Crystal & Symmetry & Case & Theory & Remark & Result \\
\hline
amorphous mixed oxide of indium, gallium and zinc in the atomic proportions 3:1:2 & - & O atom (bonded to 2 In, 1 Ga and 1 Zn at 1.79 to 2.29 Å), sample 4, generated by quenching, no defect introduced & HSE06 on r²SCAN geometries & such values missed their lab check; a learned potential made the glass & ¹⁷O quadrupole coupling C_Q (eQV_zz/h) -3.53 MHz \\
a 4-atom Co cluster on Al(111) & - & lowest form found, unreacted with the surface & RPBE & the same calculation in r2SCAN+rVV10 missed its lab check; a larger cell may hold a lower, longer shape; rests on an intact structure that is metastable against reacting with the surface & energy gain per atom on clustering of isolated adatoms (positive if clustering is favorable) 0.44 eV; energy required to detach a single atom from the cluster onto the bare surface as an isolated adatom 0.46 eV; per-atom energy with the bulk metal as zero 0.79 eV; cohesive energy per atom of the adsorbed cluster, including its bonding to the surface, vs. free atoms (positive = bound) 3.56 eV; dissociation energy into adsorbed 2-atom and 2-atom clusters 0.81 eV \\
gas-phase DEA channel CF$_{3}$OCH$_{3}$ + e⁻ → CF$_{3}$OCH$_{2}$⁻ (rearranged) + H & - & parent molecule: methyl trifluoromethyl ether & CCSD(T)//ωB97X-D3(BJ) & not checked against measurements & E$_{th}$ (thermochemical, 0 K) 2.06 eV \\
amorphous SiO2 with 4.1 OH per nm² & - & reaction [C4H12NSi]* + Ru(dmbd)(CO)3 → [C4H12NSi]Ru(dmbd)(CO)2* + CO (Ru(dmbd)(CO)3 = tricarbonyl(2,3-dimethylbutadiene)ruthenium) at a full inhibitor layer of bis(dimethylamino)dimethylsilane (bound by SiMe2(NMe2)2 + H* → SiC4H12N* + C2H7N; 2.1 per nm²), less one molecule per cell,, 1.45 nm² cell & rev-vdW-DF2//r²SCAN+rVV10 & not checked against measurements; one patch of a glass that a learned potential made; the reference layer relaxed to a lower form; the slab has a lower form & energy of the adsorbed products relative to the separated reactants 0.84 eV; ΔE, separated reactants → separated products 1.01 eV \\
an isolated pair of neutral He and Ca atoms & - & lowest electronic state found, head-on collision, by centre-of-mass energy & scalar-relativistic MP2 & not checked against measurements & distance of closest approach at 1000 eV 0.2023 angstrom; distance of closest approach at 3000 eV 0.1027 angstrom \\
CHCC(ads) → CH(ads) + C2(ads) on NiSi$_{2}$(111) with Si termination & - & - & harmonic transition-state theory on RPBE//rev-vdW-DF2 & the surface itself rearranges; a much lower path may exist & log10 k$_{f}$(200 °C) in s⁻¹ -8.3; log10 k$_{f}$(300 °C) in s⁻¹ -4.6; log10 k$_{f}$(400 °C) in s⁻¹ -2.0; log10 of the site-normalized backward rate constant in s⁻¹ at unit coverages, 300 °C 4.1 \\
gas-phase dissociative electron attachment e⁻ + SnHEt → SnEt⁻ + H & - & - & CCSD(T)//ωB97X-D3(BJ) & not checked against measurements & E$_{th}$ (thermochemical, 0 K) 1.63 eV \\
an interstitial O2 molecule in amorphous In-Ga-Zn oxide (In:Ga:Zn = 5:1:3) & - & at a site beside a void where it rests at charge 0 as a triplet O2 molecule, with O bonded to Zn at 2.47 Å, In at 2.64 Å, and O bonded to Zn at 2.40 Å & HISS & a learned potential made the glass; not checked against measurements, and a related check on crystals missed; one site in one model; includes a lasting rearrangement of the glass & effective correlation energy U 0.68 eV \\
reaction NiCp(NO)* → Ni(Cp)* + NO* on Ni-terminated δ-Ni2Si(100) (axes b < a < c) & - & - & r²SCAN+rVV10//rev-vdW-DF2 & the same calculation in rev-vdW-DF2 missed its lab check & forward activation barrier from the adsorbed reactant 0.67 eV; transition-state level on the energy profile, with the gas-phase reactant as zero -2.60 eV \\
polar orthorhombic Hf$_{0.5}$Zr$_{0.5}$O$_{2}$ (space group 29) with cation-site Yb at 18.8% and compensating O vacancies on 4.69% of the O sublattice & - & fully relaxed, single Hf$_{13}$Zr$_{13}$Yb$_{6}$O$_{61}$ SQS & HSE06 & not checked against measurements; the polar phase is strongly distorted & B$_{H}$ 207 GPa; arithmetic mean of the Voigt and Reuss shear moduli 90 GPa \\
NO adsorbed on Al/Ni-terminated NiAl(110) & - & - & rev-vdW-DF2 & this method missed its lab check on binding energies & ΔG$_{ads}$ (harmonic approximation, 200 °C, 10 Pa) -0.81 eV; ΔG$_{ads}$ (harmonic approximation, 300 °C, 10 Pa) -0.56 eV; ΔG$_{ads}$ (harmonic approximation, 400 °C, 10 Pa) -0.31 eV \\
amorphous InGaZnO$_{4}$ with a low mass density of 4.75 g cm⁻³ & - & Zn atom (bonded to 4 O; 3.31 Å from the defect) at interstitial H (charge +1; as a hydroxyl; nearest metals Ga at 2.4 Å, In at 2.6 Å, Zn at 2.8 Å, Ga at 3.2 Å and Zn at 3.3 Å) & LAK on r²SCAN geometries & such values missed their lab check; a learned potential made the glass & ⁶⁷Zn C_Q 20.8 MHz \\
diamond cubic Si & Fd-3m, No. 227 & antimony at a substitutional site adjacent to a monovacancy, charge -2, spin 1/2, about D3d symmetry, nucleus: Si with 4 Si at 2.35 to 2.36 Å, 3.92 Å from the atom with the most spin, mean of 12 alike & PBEsol on HSE06 geometries & probably depends on the cell's size; sensitive to the k-mesh; rough, as it's sensitive to the k-mesh; the isotropic part lacks core polarization & Si-29 contact hyperfine constant -8.46 MHz; anisotropic part b of the silicon-29 hyperfine interaction (where A∥ = a + 2b) -0.43 MHz \\
the aqueous reaction Si(OH)(CH3)(OSiH3)2 + H2O → CH4 + Si(OH)2(OSiH3)2 & - & undissociated molecules at 1 mol/L in pure water, no explicit solvent & ωB97M-V/C-PCM//B3LYP-D4 & checked against only a few measurements & ΔG$_{rxn}$ at 25 °C -104.9 kJ mol⁻¹ \\
zinc-blende CdS & F-43m, No. 216 & chlorine interstitial defect & HSE06 & - & shortest Cl–S bond length, q = +1 2.08 angstrom; shortest Cl–Cd bond length, q = -1 2.56 angstrom \\
a-HfO$_{2}$ surface covered with fluorine at 6.7 atoms/nm² & - & reaction SiMe3(NMe2) → SiMe3* + NMe2* (SiMe3(NMe2) = (dimethylamino)trimethylsilane), 1.19 nm² surface unit cell, gas-phase pressure of 10 Pa & transition-state theory on r²SCAN+rVV10 & this method missed its lab check on sticking probabilities; a lower path may exist; one patch of a glass that a learned potential made; the slab has a lower form; with estimated vibrations & Arrhenius activation energy E$_{a}$ with the adsorbed state as initial state, T = 250 °C 1.45 eV; log10 of the attempt frequency for reaction from the adsorbed state in s⁻¹ at 250 °C 12.5; log k (base 10, k in s⁻¹) for the surface reaction from the adsorbed state at 250 °C -1.5; log10 of the back-reaction rate constant in s⁻¹ at 250 °C 1.7; log10 of the gross forward rate per site in s⁻¹ at 250 °C, not corrected for the reverse reaction -2.9 \\
Nb & Im-3m & jump of one solute Ti atom into a neighboring Nb vacancy, 2.86 Å jump with fractional vector 0.5, 0.5, 0.5 & r2SCAN & not checked against measurements & activation barrier for the jump 0.61 eV \\
surface reaction SiCl$_{2}$I$_{2}$_ads → SiCl$_{2}$I_ads + I_ads on CoSi(100), Co/Si termination & - & - & rev-vdW-DF2 & this method missed its lab check & transition-state level on the energy profile, with the gas-phase reactant as zero -1.34 eV \\
β-Si3N4(10-10) with 4.5 NH2 and 4.5 NH per nm² & - & band of the symmetric N-H stretch of hydrogen-bonded NH2 bonded to Si (6 modes per cell), 1.3 nm² cell & r²SCAN+rVV10 & such values missed their lab check in r2SCAN+rVV10; rough for a hydrogen-bonded group & Morse-estimated fundamental ν$_{01}$ 3253 cm^-1 \\
hydroxylated (-111) surface of monoclinic ZrO$_{2}$, with 4.5 bridging OH groups per nm² & - & reaction O-H* + MoO2Cl2 → O-MoO2Cl* + HCl, 1.33 nm² surface unit cell, gas-phase pressure of 10 Pa & transition-state theory on HSE06-D3(BJ)//r²SCAN+rVV10 & r2SCAN+rVV10 missed its lab check on sticking probabilities; a higher saddle may lie on the way; includes a rearrangement of the surface; the saddle covers only part of the step & common logarithm of the net per-site reaction rate in s⁻¹ at 150 °C, competition from other reactions ignored 4.2; common logarithm of the net per-site reaction rate in s⁻¹ at 250 °C, competition from other reactions ignored 4.2; common logarithm of the net per-site reaction rate in s⁻¹ at 350 °C, competition from other reactions ignored 4.2; common logarithm of the net per-site reaction rate in s⁻¹ at 450 °C, competition from other reactions ignored 4.1 \\
the gas-phase reaction PbEt2 → PbHEt + C2H4 & - & - & CCSD(T)//PBE0-D3(BJ) & not checked against measurements & ΔH_298K for the reaction 101.0 kJ mol⁻¹ \\
gas-phase reaction CuCl(PH3) → CuCl + PH3 & - & - & ωB97M-V//PBE0-D3(BJ) & this method missed its lab check & bond dissociation energy at 298 K (as an enthalpy) 159.0 kJ mol⁻¹; ΔG$_{rxn}$ at 298 K and 1 bar 117 kJ mol⁻¹; ΔG$_{rxn}$ at 500 K and 1 bar 88 kJ mol⁻¹; ΔG$_{rxn}$ at 700 K and 1 bar 60 kJ mol⁻¹ \\
gaseous Sn(O2CH)2⁻ & - & doublet, rearranged, anion of: bis(formato)tin & ωB97X-D3(BJ) & - & zero-point energy E$_{ZP}$ 1.239 eV \\
a-In-Zn-O (cation ratio In:Zn = 1:1) & - & In atom (bonded to 6 O; 3.96 Å from the defect) at an O vacancy (charge 0; the missing O was bonded to 2 In and 1 Zn; nearest metals In at 1.7 Å, Zn at 2.0 Å, In at 2.2 Å, In at 3.1 Å and Zn at 3.8 Å) & LAK on r²SCAN geometries & such values missed their lab check, which had only other elements; a learned potential made the glass & ¹¹⁵In quadrupolar coupling constant C_Q 40 MHz \\
amorphous TiO2 & - & reaction Ti-O + H2O → Ti-OH + H-O of one molecule with one Ti-O bond, at one 1.92 Å bond picked as typical, with the attacked Ti bonded to 6 O, and the leaving O to 3 Ti at angles of 97° and 155° to the bond & PBE0-D3(BJ) on r²SCAN+rVV10 geometries & barely checked against measurements; a learned potential made the glass; other bonds change too; probably about 0.2 eV too low, to judge by coupled cluster on molecules; the search is unsure in glasses with a metal; the attacked bond doesn't fully break; a higher saddle may lie on the way & relative TS energy ΔE$_{TS}$ (w.r.t. the gas-phase reactant and guest-free glass) 1.00 eV; activation energy E$_{a}$ from the lowest-energy pre-reaction state at the bond 0.53 eV \\
clean Ru(0001) surface & - & reaction Ru(acac)2(CO)2 → Ru(acac)2(CO)* + CO* (Ru(acac)2(CO)2 = bis(acetylacetonato)dicarbonylruthenium) at a full inhibitor layer of aniline (bound by aniline → C6H6N* + ½ H2; 1.9 per nm²), 1.57 nm² surface unit cell, gas-phase pressure of 10 Pa & transition-state theory on rev-vdW-DF2//r²SCAN+rVV10 & not checked against measurements; with estimated vibrations & Arrhenius activation energy E$_{a}$ with the adsorbed state as initial state, T = 250 °C 0.22 eV; log k (base 10, k in s⁻¹) for the surface reaction from the adsorbed state at 250 °C 10.9; log10 of the back-reaction rate constant in s⁻¹ at 250 °C 10.0; log10 of the gross forward rate per site in s⁻¹ at 250 °C, not corrected for the reverse reaction 4.1 \\
wurtzite GaN with 4.17% In on the cation sublattice & - & stress-free, single Ga$_{46}$In$_{2}$N$_{48}$ special quasirandom structure, lowest-barrier path found without constraints for polarization reversal in 48 formula units & LDA & not checked against measurements & activation barrier for ferroelectric switching 119.8 meV per formula unit \\
amorphous mixed oxide of indium, gallium and zinc in the atomic proportions 4:2:3 & - & Zn atom (bonded to 5 O; 3.90 Å from the defect) at interstitial H (charge -1; as H on metal; nearest metals Zn at 1.7 Å, Zn at 1.8 Å, In at 2.4 Å, In at 3.2 Å and Ga at 3.2 Å) & HSE06 on r²SCAN geometries & such values missed their lab check; a learned potential made the glass; usually not the lowest form at this charge; includes a lasting rearrangement of the glass & ⁶⁷Zn C_Q 35.9 MHz \\
bare, unpassivated (0001) surface of the α polymorph of Al$_{2}$O$_{3}$ & - & C atom (bonded to 2 H, C and Al, and to Al of the surface) of intact adsorbed AlEt3, coverage = 0.73/nm2 & PBEsol ΔSCF on r²SCAN+rVV10 geometries & its lab check passed, but had no case like this; at best metastable, as a reacted form is lower & C 1s BE (vs. E$_{vac}$ of the adsorbate-free surface, one-point calibration to experiment) 289.24 eV \\
self-trapped holes (a peroxide at charge +2) in amorphous Ga2O3 & - & on atoms within a few Å of an O site at the top of the valence band, originally bonded to Ga at 1.76 Å, Ga at 1.83 Å, Fermi level at the conduction band minimum, against the perfect film & HSE06 & a learned potential made the glass; not checked against measurements, and a related check on crystals missed; one site in one model & formation energy in charge state +2 4.43 eV \\
reaction TaCl$_{3}$Br$_{2}$(g) + e⁻ → TaCl$_{2}$Br$_{2}$⁻(g) + Cl(g) & - & - & r²SCAN-D4//ωB97X-D3(BJ) & not checked against measurements & E$_{th}$ (thermochemical, 0 K) 1.88 eV \\
bare RuAl(110) & - & surface Ru atom (bonded to 6 Al and 4 Ru, and to Cl of the adsorbate; level with the adsorbate-free surface's top heavy atom; one of 2 alike) beside reacted NbCl5 (split into Cl3Nb (on Al and Ru) and 2 × Cl (on Al and Ru)), coverage 1.00 per nm² & r²SCAN+rVV10 & other products may be lower & distance from Ru to its nearest bonded Al neighbour 2.51 angstrom; longest Ru-Al bond distance 2.63 angstrom; shortest Ru–Ru bond length 2.92 angstrom; longest Ru–Ru bond length 3.07 angstrom; d(Ru–Cl_ads) 2.46 angstrom \\